Simulation summary

At the LAK level, BaSr$_{3}$Zr$_{4}$O$_{12}$ [Amm2] shows an average electron effective mass of 0.66 m0.
According to HSE06+D3(BJ), C$_{20}$H$_{10}$N$_{4}$O$_{2}$ [P$\bar{1}$] (at 4 GPa) has an average electron effective mass of 1.27 m0.
According to rSCAN, SrPdBi$_{2}$O$_{6}$ [R3] has an average electron effective mass of 1.21 m0.
According to HSE06, CsRbCa$_{2}$Sb$_{2}$ [P4mm] has an average electron effective mass of 0.23 m0.
At the rVV10 level, C4H3N3 [Pc] (+4.5% uniaxial strain along [001], other dimensions held) shows an average electron effective mass of 3.50 m0.
At the rVV10 level, C$_{4}$H$_{12}$F$_{4}$O$_{2}$Se$_{2}$Sn$_{2}$ [P$\bar{1}$] shows an average electron effective mass of 1.20 m0.
At the HSE06+D3 level, P$_{2}$OS$_{2}$ [C2/m] (remark: doubtful) shows an average electron effective mass of 0.45 m0.
According to r2SCAN+D3(BJ), ScHSSe [Cmc2$_{1}$] has an average electron effective mass of 1.01 m0.
According to LDA, C$_{12}$H$_{8}$N$_{2}$O$_{4}$ [P$\bar{1}$] (at 4 GPa) (remark: doubtful) has an average electron effective mass of 0.85 m0.
According to HSE06, Pb$_{2}$MgZnSe$_{4}$ [Pm] (on the lattice of Pb2CdZnSe4) has an average electron effective mass of 0.56 m0.
According to MS1, stannous bromide [Pnma] (+1.5% uniaxial strain along [001]) has an average electron effective mass of 0.65 m0.
At the BLYP level, elpasolite Cs$_{2}$NaYBr$_{6}$ [Fm$\bar{3}$m] (+1.6% biaxial strain in the (001) plane, other dimensions held) (remark: doubtful) shows an average electron effective mass of 1.78 m0.